Simulation summary

According to HSE06 (relaxed in HSE06), amorphous InGaZnO4 with one O atom replaced by N (O site with Ga–O = 2.02 Å and In–O = 2.11, 2.16, 2.29 Å before defect formation) (remark: a learned potential made the glass; not checked against measurements, and a related check on crystals missed; one site in one model) has a transition level ε(0/1-) measured down from the CBM of 1.19 eV and a transition level ε(0/1-) measured from the VBM of 1.54 eV.